| Formula | Symmetry | Method | Result |
|---|---|---|---|
| Zn₄PbSiTeO₁₀ | #62 | r²SCAN shifted to the HSE06 gap | zero-frequency electronic refractive index 1.92; electronic dielectric constant 3.70; optical constant n at 589 nm 1.96; birefringence Δn at long wavelengths 0.012; birefringence at 589 nm 0.013; Abbe coefficient 31 |
| V₂OF₅ | #5 | r²SCAN+U shifted to the HSE06 gap | zero-frequency electronic refractive index 1.83; electronic dielectric constant 3.35; optical constant n at 589 nm 1.95; birefringence Δn at long wavelengths 0.312; birefringence at 589 nm 0.408; Abbe coefficient 6.8 |
| ordered Ba₀.₂₅Sr₀.₇₅MnO₃ | #187 | r²SCAN+U shifted to the HSE06 gap | zero-frequency electronic refractive index 2.30; electronic dielectric constant 5.27; optical constant n at 589 nm 2.42; birefringence Δn at long wavelengths 0.134; birefringence at 589 nm 0.164; Abbe coefficient 14 |
| InAgNa₂Br₆ | #146 | r²SCAN+rVV10 shifted to the HSE06 gap | zero-frequency electronic refractive index 1.95; electronic dielectric constant 3.82; optical constant n at 589 nm 2.04; birefringence Δn at long wavelengths 0.013; birefringence at 589 nm 0.023; photon energy at which the direct absorption coefficient reaches 1 μm⁻¹ 2.99 eV |